{"formula": "VMo₂Al", "sg": "Ama2", "xc": "r²SCAN", "imaginary part of the interband dielectric function at 0.5 eV": 90, "imaginary part of the interband dielectric function at 0.75 eV": 72, "imaginary part of the interband dielectric function at 1 eV": 60, "imaginary part of the interband dielectric function at 1.25 eV": 47, "imaginary part of the interband dielectric function at 1.5 eV": 37, "imaginary part of the interband dielectric function at 2 eV": 30}